Computed values

1. gaseous AsMe2(NHtBu), name: (tert-butylamino)dimethylarsine: ωB97X-D3(BJ) shortest As-C distance (center to ligand) 1.950 Å, longest As-C distance (center to ligand) 1.962 Å, As-N distance 1.851 Å, C-As-C angle 96 degrees, smallest C-As-N angle 96 degrees, largest C-As-N angle 101 degrees